Computed values

Within RPBE//rev-vdW-DF2, the reaction Si2H6* → 2 SiH3* on Si-terminated PtSi(011) (axes b < a < c) precovered with 3.8 CH2CHCH2 per nm² (1.58 nm² cell) (remark: not checked against measurements) is found to have a ΔE$_{rxn}$ (species adsorbed separately) of -0.69 eV.

The reaction Se-Se + H2 → Se-H + H-Se of one molecule with one Se-Se bond in amorphous GeSe2 (at one 2.34 Å bond picked as typical, with the attacked Se bonded to 1 Se and 1 Ge, and the leaving Se to 1 Se and 1 Ge at an angle of 102° to the bond) was studied in r2SCAN on r2SCAN+rVV10 geometries (remark: the same calculation in r2SCAN+rVV10 missed its lab check on reaction energies; a learned potential made the glass), where its Δ$_r$E relative to the infinitely separated molecule and glass, negative if exoergic equals 0.22 eV.

the Langmuir–Hinshelwood step Zn(C$_2$H$_5$)$_2$F* + WOF$_3$* → WO(C$_2$H$_5$)F$_3$* + Zn(C$_2$H$_5$)F* on W(110) was studied in rev-vdW-DF2 (remark: this method puts whole depositions too far uphill; an adsorbate has partly split), where its ΔE$_{rxn}$ (species adsorbed separately) equals 0.12 eV.

Within rev-vdW-DF2//r2SCAN+rVV10, the reaction Cl* + H* → HCl(g) (recombinative desorption) at two neighbouring top atoms (Ge-Cl and Sn-H) on H-terminated Ge(111) except at the reaction site (1.25 nm² cell) (remark: not checked against measurements; its electronic state is in doubt) is found to have an energy change of reaction up to the adsorbed products of 1.31 eV and an E$_{des}$ of the gaseous product of 0.22 eV.

Within HSE06-D3(BJ)//r2SCAN+rVV10 with a ωB97M-V cluster correction, the reaction O-Zr(NMe2)3* + N2H4 → O-Zr(NMe2)2(NHNH2)* + HNMe2 (co-reactant's ligand exchange; following O-H* + Zr(NMe2)4 → O-Zr(NMe2)3* + HNMe2; the grafted Zr is bonded to one O and one OH of the surface) on hydroxylated α-cristobalite SiO$_2$(101) (single silanols, 4.9 OH/nm²) (1.63 nm² cell) (remark: not checked against measurements; other bonds change too; the starting surface has a lower form) is found to have an overall reaction energy ΔE (isolated reactants → isolated products) of -0.36 eV, a reaction energy from isolated reactants to adsorbed products (before desorption) of -0.92 eV and a desorption energy E$_{des}$ of the gaseous product of 0.56 eV.

The etch step (*Si)2(*SiH)SiH + F2(g) → (*Si)2SiHF + *SiHF (F2 breaking the Si-Si dimer bond; biaxially strained by -2%) on Si(100)-(2×1), with one H on each dimer atom (1.14 nm² cell) was studied in r2SCAN+rVV10 (remark: not checked against measurements), where its reaction energy E$_{rxn}$ of product formation at the best site located, referenced to infinitely separated reactants equals -7.87 eV.

Within r2SCAN+rVV10//rev-vdW-DF2, the surface reaction H$_2$O_ads + I_ads → HI_ads + OH_ads on Al-terminated Ni$_2$Al$_3$(10$\bar{1}$1) (remark: not checked against measurements) is found to have a ΔE$_{rxn}$ (species adsorbed separately) of 0.85 eV.

Within RPBE//rev-vdW-DF2, the reaction Al(CH3)Br* → AlBr* + CH3* on Al-terminated D023-ZrAl3(110) (remark: this method puts whole depositions too far uphill) is found to have a ΔE$_{rxn}$ (species adsorbed separately) of 0.32 eV.